Pb2PtRhRb [I-4m2]
functional: GGA-PBE
theoretical density: 9.10 g/cm^3
E_compound − E_competing phases: 30 meV per atom
cohesive energy: 3.74 eV atom⁻¹
density of states at the Fermi energy: 0.28 per eV per atom

TaInSr2O6 [P21/c]
functional: r²SCAN
theoretical density: 7.01 g/cm^3
E_compound − E_competing phases: -42 meV per atom
cohesive energy: 6.08 eV atom⁻¹

Ca2MgSb2 [Pnma]
functional: r2SCAN+rVV10
theoretical density: 3.93 g/cm^3
E_compound − E_competing phases: -13 meV per atom
cohesive energy: 3.43 eV atom⁻¹

Mo2ScKO8 [P-3m1]
functional: r²SCAN
theoretical density: 3.22 g/cm^3
E_compound − E_competing phases: -12 meV per atom
cohesive energy: 5.80 eV atom⁻¹
lab value: density = 3.21 g/cm³ (X-ray density)